Calculated properties

crystal, symmetry, system, theory, remark, result
aqueous oxidation of the Si-B bond of SiH2(OH)-BH3⁻ (a cluster model of boron-doped silicon) by peracetic acid, -, "one-step oxidation, [etchant] = 1 M, 3 extra explicit H2O", r2SCAN-D4/SMD//B3LYP-D4, this method missed its lab check, "reactant-complex free energy at 25 °C, referenced to the free reactants 13.6 kJ mol⁻¹; free energy of activation (ΔG‡) measured from the separate reactants for rupture of the Si-B and O-O bonds to give new Si-O and B-O bonds at 25 °C 52.6 kJ mol⁻¹; ΔG(separated reactants → product complex) at 25 °C -470.1 kJ mol⁻¹"
gas-phase reaction CoCp(CO)(NMe3) → CoCp(NMe3) + CO, -, -, PBE0-D3(BJ), a ground state's spin is unsure, "r(Co-C), leaving ligand, reactant geometry 1.782 angstrom; total Wiberg-Mayer bond order to the leaving ligand 0.97; compliance-based force constant of the bond that breaks 267 N/m; net Bader charge on the leaving group in the reactant -0.30 e; electronic dissociation energy to frozen fragments 183 kJ mol⁻¹"
H-terminated Si(111) (one H per surface Si atom), -, "etch step (*Si)SiI3 + HCl(g) → *SiH + SiI3Cl(g) (HCl breaking the last Si-Si back bond), A_cell = 1.15 nm²", r2SCAN+rVV10, -, final-state length of the newly formed Si–H bond 1.49 angstrom
amorphous SiO2 with 4.1 OH/nm², -, "reaction [C2H3O2]* + HfI4 → I* + [C2H3O2]HfI3 at a full inhibitor layer of acetic acid (bound by AcOH + OH* → C2H3O2* + H2O; 3.4 per nm²), less one molecule per cell,, cell footprint 1.45 nm², gas pressure set to 10 Pa", transition-state theory on ωB97M-V//r2SCAN+rVV10, not checked against measurements; one patch of a glass that a learned potential made; the slab has a lower form; with estimated vibrations, "base-10 logarithm of the per-site net rate in s⁻¹ at 150 °C, assuming no competing reactions -7.5; base-10 logarithm of the per-site net rate in s⁻¹ at 250 °C, assuming no competing reactions -3.6; base-10 logarithm of the per-site net rate in s⁻¹ at 350 °C, assuming no competing reactions -2.1"
amorphous Ga2O3, -, "O atom (bonded to 3 Ga; 3.14 Å from the defect) at an O vacancy (charge 0; the missing O was bonded to 3 Ga; nearest metals Ga at 1.3 Å, Ga at 1.8 Å, Ga at 1.9 Å, Ga at 3.2 Å and Ga at 3.4 Å)", LAK on r2SCAN geometries, such values missed their lab check; a learned potential made the glass; includes a lasting rearrangement of the glass, ¹⁷O NMR quadrupolar coupling parameter C_Q 5.07 MHz
"fluorinated wurtzite ZnO(0001), with 5.6 bridging F per nm², after replacing 1.8 O per nm² by 2 F each", -, "reaction O(surface) + 2 HF(g) → 2 F(surface) + H2O(g), 1.08 nm² cell", r2SCAN+rVV10, "not checked against measurements; a rebuilt layer, which a real surface needn't reach; the polar slab has an unscreened field", "avg. reaction energy, zero to current coverage -1.85 eV; mean reaction energy between 0.9 nm⁻² and this coverage -1.75 eV"
Al3Ir, P63/mmc, r2SCAN structure, r2SCAN+SOC, -, "ballistic-limit conductance per cross-sectional area, current crossing the (0001) plane 0.335 ×10¹⁵ S/m²; ballistic-limit conductance per cross-sectional area, current crossing the (10-10) plane 0.229 ×10¹⁵ S/m²; ballistic-limit conductance per cross-sectional area, current crossing the (11-20) plane 0.233 ×10¹⁵ S/m²; ballistic-limit conductance per cross-sectional area, current crossing the (10-11) plane 0.252 ×10¹⁵ S/m²"
pseudomorphic Ni film on Au(110), -, -, r2SCAN+rVV10, "this method missed its lab check on wetting; two layers have merged into one denser, buckled layer; includes a change of the substrate itself; a form with a torn or sheared substrate is lower", ΔE per atom for adding monolayer 2 from unstrained bulk metal 0.85 eV
amorphous Si3N4 with 4.3×10¹⁴ cm⁻² NH2 and 4.3×10¹⁴ cm⁻² NH, -, "BCl3 adsorbed, in-plane cell area 1.16 nm²", r2SCAN+rVV10, not checked against measurements; includes a surface proton's move; one patch of a glass that a learned potential made; the slab has a lower form, E_ads of the molecule (negative = bound) -1.83 eV
"threefold-coordinated Ge atom with one dangling bond and three Ge neighbours, near the interface between Al2O3 and Ge(001)", -, "0.3 Å into the Ge from interface 1, the upper (001) face of Ge against Al2O3, Fermi level at the VBM of Ge, against H2 molecules", HISS, one site in one model; not checked against measurements, "defect formation energy with the hydrogen-passivated site as the starting structure, charge -1 1.16 eV"
bare monoclinic HfO2(-111), -, "C atom (bonded to 2 H, C and Ga; C-C 1.53 Å, C-Ga 2.00 Å) of intact adsorbed GaEt3, coverage 0.76 per nm²", r2SCAN ΔSCF on r2SCAN+rVV10 geometries, "its lab check passed, but had no case like this", "C 1s binding energy (referenced to the vacuum level of the adsorbate-free surface, calibrated to one measured line) 288.71 eV"
CH3O* on Mo(110) with C5H5 preadsorbed at 2.3 nm⁻², -, slab cell with a surface area of 1.75 nm², r2SCAN+rVV10//rev-vdW-DF2, the same calculation in rev-vdW-DF2 missed its lab check on clean surfaces; the clean surface's cell may differ in width, shift in adsorption energy vs. the clean surface (positive if weaker) 0.18 eV
GeSi3, P-4m2, "calcium substituting for germanium (Ca_Ge), alloy with ordered site occupancies", DD-RSH-CAM, a charge may not be stable; may be too deep; this method missed its lab check, (−/2−) level relative to the valence band maximum 0.74 eV; (−/2−) level's depth below the conduction band minimum 0.15 eV
Ca-doped antipolar orthorhombic Pbca HfO2 with 3.12% Ca on the cation sites and 1.56% charge-compensating O vacancies on the O sites, -, "polar-phase (001) in-plane lattice, ε∥ = +2%, this phase in its lowest-energy epitaxial orientation, single quasirandom Hf31CaO63 supercell", DFT-r2SCAN, not checked against measurements, energy above the polar Pca2_1 film -24.8 meV per formula unit
amorphous In-Ga-O with In:Ga = 1:2, -, "O atom (of a hydroxyl; neighbours Ga at 1.89 Å (which has 5 O), In at 2.22 Å (6 O); H at 0.995 Å; 0.99 Å from the defect) at interstitial H (charge +1; as a hydroxyl; nearest metals Ga at 2.4 Å, Ga at 2.5 Å, In at 2.6 Å, In at 2.9 Å and In at 3.1 Å)", DFT-r2SCAN, "not checked against measurements; a learned potential made the glass; without the cell's charged background, about 0.2 eV higher per unit of positive charge; with the core hole its sign may differ", "ΔEB(O 1s, initial state) with respect to the pristine-film O average 0.01 eV; initial-state O 1s core-level binding energy shift relative to the same atom in the defect-free structure 0.20 eV"
*(CH3)3CN → *CH3C(CH2)(CH3)N + *H on Al3Ta(110) (Al-terminated), -, -, optB88-vdW//rev-vdW-DF2, not checked against measurements, "reaction energy E_rxn, non-interacting separate adsorbates 0.87 eV"
oxygen interstitial (O_i) in a-In-Ga-Zn-O with In:Ga:Zn = 1:3:6, -, "charge 0, as a peroxide ion, with O bonded to Zn at 1.96 Å, Zn at 1.98 Å, and O bonded to Zn at 2.01 Å, Zn at 2.07 Å", DFT-r2SCAN, a learned potential made the glass, O–O bond length 1.500 angstrom; highest harmonic vibrational frequency of the defect atoms (host fixed) 848 cm^-1; mean Bader atomic charge QB of the specified O atoms -0.70 e
HF-mediated Ge–Si bond hydrolysis in Ge(SiH3)(OH)2–SiH3 (SiGe cluster model) in water, -, "microsolvated by 3 additional H2O, c(etchant) = 1 mol/L, direct path without an adduct", r2SCAN-D4/SMD//B3LYP-D4, this method missed its lab check, "reactant-complex free energy at 25 °C, referenced to the free reactants 11.7 kJ mol⁻¹; transition-state free energy relative to infinitely separated reactants at 25 °C (Ge–O bond forms as Ge–Si bond breaks, with H transfer) 150.7 kJ mol⁻¹; ΔG(separated reactants → product complex) at 25 °C -7.0 kJ mol⁻¹"
I in place of one Ru atom 3.9 Å below the stepped Ru(10-15) surface, -, -, r2SCAN+rVV10 on rescaled rev-vdW-DF2 geometries, the same calculation in rev-vdW-DF2 missed its lab check on pure metals, "incorporation energy of I in place of Ru (I supplied by gaseous HI minus ½ H2, displaced atom going to crystalline Ru) 3.81 eV"
wurtzite Al0.75Sc0.25N with B on 4.17% of the cation sites, -, "stress-free, one quasi-random Al34Sc12B2N48 cell, single domain", DFT-r2SCAN, the same calculation in r2SCAN+rVV10 missed its lab check, "33 component of the piezoelectric strain tensor d 13.6 pm/V; 31 component of the piezoelectric strain tensor d -5.0 pm/V; 15 component of the piezoelectric strain tensor d -1.7 pm/V; d33,f (clamped film, along c) 8.49 pm/V"
NbAs, I41md, "free-standing 1.25 nm diameter [100] nanowire, 24 atoms per repeat, as Nb12As12, 300 K, current along the wire", PBEsol on rescaled r2SCAN geometries, "not checked against measurements; partly reconstructed from the ideal cut; functionals differ widely on its moments; its moments gain little, and may vanish with more k-points", ballistic conductance 3.91 G₀; Sharvin conductance per unit area 0.251 ×10¹⁵ S/m²; ballistic conductance per unit area relative to bulk 4.62; electrical conductivity normalized to the bulk value for the same constant relaxation time 1.65
"bare, unpassivated (110) RuAl", -, "surface Ru atom (bonded to 6 Al and 4 Ru, and to 3 C of the adsorbate; 0.2 Å above the adsorbate-free surface's top heavy atom) beside reacted MgCp2 (split into C5H5Mg (on Al and Ru) and C5H5 (on Ru)), surface coverage 1.00 nm⁻²", PBEsol ΔSCF on r2SCAN+rVV10 geometries, "its lab check passed, but had no case like this; other products may be lower", binding energy offset of the ruthenium 3d5/2 photoemission peak from the substrate's own peak 0.60 eV
clean W(110) surface, -, "N atom (in C4H12N2Sn; bonded to 2 C and Sn) of reacted Sn(NMe2)4 (split into C4H12N2Sn (on W) and 2 × C2H6N (on W)), surface coverage 0.88 nm⁻²", RPBE ΔSCF on r2SCAN+rVV10 geometries, "not checked against measurements; other products may be lower; the hole is probably overscreened in this small cell; a charge-transfer final state, so the main line may lie higher", N 1s binding energy shift with respect to N bound to 2 C and one Sn in gas-phase TDMASn after adding the work function of the adsorbate-free surface -0.71 eV
Si3H8 adsorbed on Ru/Si-terminated CsCl-type RuSi(110), -, -, detailed balance with unit sticking on r2SCAN+rVV10//rev-vdW-DF2, the same calculation in rev-vdW-DF2 missed its lab check on binding energies; an adsorbate has partly split, log10(k_des/s⁻¹) at 200 °C -25.0; log10(k_des/s⁻¹) at 300 °C -17.3; log10(k_des/s⁻¹) at 400 °C -11.8